| Compound | Space group | Case | Functional | Cell volume per atom [Å³ per atom] |
|---|---|---|---|---|
| Sr4SbTe2Cl | I4/mmm | -1.2% biaxial strain in the (100) plane | DFT (PBEsol) | 34.1 |